DFT results

r²SCAN run on LiAlS2 [P3m1] finished: average volume per atom = 17.2 Å³/atom
r2SCAN+rVV10 run on monoclinic Pd5IrTe4 [C2] finished: hyperbolic bandwidth = 0.00 eV, CIELAB chroma = 7, CIELAB lightness = 81, a* (CIE 1976 L*a*b*) = -2, b* = 6, smallest eigenvalue of the plasma frequency tensor = 2.77 eV
r2SCAN+rVV10 run on orthorhombic Cs2Ni3S4 [Fmmm] finished: calculated Kane energy at the minimum direct band gap = 0.02 eV
r²SCAN run on rhombohedral KAlMo2O8 [R-3] finished: magnetic moment per atom = 0.00 Bohr magnetons per atom
HSE06 run on rhombohedral Ba2HgO3 [R-3m] finished: calculated smallest direct gap = 3.48 eV
r²SCAN run on Hf4Zr4N [P3m1] finished: magnetic moment per atom = 0.00 Bohr magnetons per atom
r²SCAN run on tetragonal LaAuPb2 [P4/nmm] finished: average volume per atom = 27.9 Å³/atom
r²SCAN run on LuB12 [Fm-3m] finished: density = 4.91 g/cm³, energy above the lowest-energy combination of other phases = -28 meV per atom, cohesive energy E_c = 6.31 eV/atom, DOS(E_F) = 0.07 per eV per atom; vs measured: density = 4.868 g/cm³ (UB12 type)